crystal & space group & case & theory & calculated bandgap [eV] \\
\hline
Fe$_{2}$PtNi$_{9}$ & P4/mmm & biaxial ε$_{∥}$ = +3%, (001) plane & r²SCAN & 0.00 \\
MgCdHgSe$_{3}$ & P3m1 & biaxial ε$_{∥}$ = -0.8%, (11$\bar{2}$0) plane & PBEsol+D3(BJ) & 0.39 \\